First-principles data

- YMn₂AsN (Cmcm): r2SCAN net magnetic moment μ 0.0 Bohr magnetons per atom